{"compound": "Li3PS4", "space_group": "I-42m", "method": "DFT-r2SCAN", "B_0 [GPa]": 35}
{"compound": "C49 HfSi2", "system": "(010) facet", "method": "DFT-r2SCAN", "surface energy γ [J m-2]": 1.83}
{"compound": "Ge4Si", "space_group": "P41212", "method": "DFT-r2SCAN", "net magnetization [μB/atom]": 0.00}
{"compound": "B4MgNb", "space_group": "P6/mmm", "method": "DFT-r2SCAN", "resistivity ρ at 300 K [micro-ohm cm]": 15.9}
{"compound": "CsF3Mn", "space_group": "Pm-3m", "system": "temperature: 300, grain: 50", "method": "Boltzmann equation in PET-OMat, on a structure that the potential relaxed and DFT didn't", "average phonon thermal conductivity at 300 K from Boltzmann transport with an ML potential [W/m-K]": 2.53, "lattice thermal conductivity along the most conductive direction at 300 K from the Boltzmann transport equation with a machine-learned potential [W/m-K]": 2.53, "lowest principal lattice thermal conductivity (LTC) at 300 K from a phonon BTE calculation with a machine learning potential (MLP) [W/m-K]": 2.53, "max-to-min anisotropy ratio of the phonon thermal conductivity at 300 K from BTE calculations with a machine-learned force field": 1.00, "MLIP-BTE average κ_lat at 300 K with no isotope scattering [W/m-K]": 2.53, "average fractional linewidth Γ/ω at T = 300 K from the phonon BTE with an ML potential [%]": 4.98}
{"compound": "Ca2AgNi2V3O12", "space_group": "I41/acd", "method": "r2SCAN+U", "B_0 [GPa]": 116}
{"compound": "Mg6NbO8", "space_group": "Cmme", "system": "gap: G0W0, wavelength: 589, thickness: 500", "method": "an independent-particle absorption spectrum (r2SCAN, shifted to G0W0's gap)", "calculated absorption onset offset E_onset − E_g [eV]": 1.85, "refractive index at 589 nm": 1.92, "optical birefringence at 589 nm": 0.335}
{"compound": "AlN2SiTi4", "space_group": "Pmmn", "method": "DFT-r2SCAN", "ρ [g cm⁻³]": 4.53, "ΔE vs. competing phases [meV/atom]": 48, "cohesive energy [eV atom⁻¹]": 5.87, "density of states at the Fermi level [per eV per atom]": 0.38}
{"compound": "CuIn4N4", "space_group": "P-6m2", "system": "(0001) facet", "method": "DFT-r2SCAN", "E_vac − E_F [eV]": 3.60}
{"compound": "SeTe8", "space_group": "C2", "system": "temperature: 300", "method": "derived from AMSET without the carriers' screening of phonons (r2SCAN's bands fitted to HSE06's, with spin-orbit coupling), and from the phonons' Boltzmann equation (r2SCAN+rVV10)", "p-type zT_max at 300 K using the computed κ_lat": 0.26}
{"compound": "Al2MgTe4", "space_group": "I-42m", "method": "DFT-HSE06", "calculated smallest valence-to-conduction band separation at the same k-point [eV]": 2.29}
{"compound": "As3GeIn4", "space_group": "I-42m", "method": "r2SCAN+rVV10", "average volume per atom [Å3/atom]": 28.3}
{"compound": "BTaW2", "space_group": "I41/amd", "method": "DFT-r2SCAN", "formation energy from the elements [eV atom⁻¹]": -0.44}
{"compound": "Cu2GaP3S3Si2Zn", "space_group": "P31", "method": "TASK", "calculated TASK band gap indirectness (E_dir − E_g) [eV]": 0.42}
{"compound": "Cu11GeS15Zn3", "space_group": "Cm", "system": "wavelength: 555, thickness: 200", "method": "DFT-r2SCAN", "reflectance contrast between polarisations at 555 nm [points]": 1}
{"compound": "Dy2Ni2Pb", "space_group": "P4/mbm", "method": "DFT-PBEsol", "B_0 [GPa]": 91}